First-principles data

- ZnPbBi2 [I-42d]: vdW-DF-cx (remark: doubtful: it includes the strain energy of another functional's geometry) formation energy 0.22 eV per atom
- ordered Ti0.5Zr0.5S0.5Se1.5 [P3m1]: r2SCAN+D3(BJ) density of states within about 0.2 eV of the Fermi level 0.325 states/eV per atom
- ZrNb3S8 [P-3m1]: r2SCAN meta-GGA density of states within about 0.4 eV of the Fermi level 0.499 states/eV per atom
- Mo2GaC MAX phase [P6_3/mmc], +2% equibiaxial strain in (0001): HSE06 hybrid DFT (remark: without LO-TO splitting) highest zone-center phonon frequency 609 cm⁻¹
- V2MoW [Pmmm]: DFT-LDA (remark: doubtful: it includes the strain energy of another functional's geometry) energy of mixing from VMo and VW in the Cmmm structure -0.158 meV/atom
- TaNi3Al2 [P4/mmm]: HSE06 hybrid DFT (remark: doubtful: it includes the strain energy of another functional's geometry) formation energy -0.52 eV per atom
- SnGe4Si [Imm2]: r2SCAN meta-GGA volume 24.2 Å³ per atom
- ordered CaAl0.5Ga1.5Te4 [Pm]: DFT (PBEsol) (remark: doubtful) static dielectric constant 16.4
- VB2 [R-3m]: r2SCAN meta-GGA formation energy -0.68 eV per atom [observed: VB2 (P6/mmm): formation enthalpy = -203.76 kJ/mol (298 K)]
- Ge3Si11 [R3m]: r2SCAN meta-GGA lattice constant a 3.880 Å, lattice constant c 66.50 Å, density 3.027 g/cm³, mean distance to the nearest neighbour 2.364 Å
- SrMg2N2 [P-3m1], +1.5% uniaxial strain along [1-100]: r2SCAN meta-GGA volume 14.5 Å³ per atom
- Y3As2Bi [P-3m1], -1.6% equibiaxial strain in (0001): HSE06 hybrid DFT density of states within about 0.2 eV of the Fermi level 0.163 states/eV per atom, energy relative to the unstrained cell 4.604 meV/atom, mean in-plane stress, positive in tension -1.798 GPa